Calculated properties

HSE06 hybrid DFT gives carbon at an interstitial site in α-quartz SiO₂ (space group P3₂21, no. 154) (net spin 1 μB at charge +1 and 0 μB at charge 0) (remark: one charge is never the lowest (negative U); the same atoms are lower as another defect; such values missed their lab check) a FWHM at 0 K of the luminescence from electron capture by a centre of charge +1 of 0.74 eV and a luminescence band width at 0 K for capture of a hole by the defect with charge 0 of 0.69 eV.